First-principles data

formula  space group  system  theory  remark  result
BN  F-43m  Si substituting for B, 1 in 27  DFT-PBE  -  energy of substitution 5.1 eV
TiPtNiAl3  Amm2  (010) surface, 7.8 Å film  DFT-r2SCAN  doubtful: it includes the strain energy of another functional's geometry  specific surface energy 1.8 J m-2